DFT (r2SCAN) gives TlTiS2 [R-3m, #166] an enthalpy of formation of -1.19 eV/atom.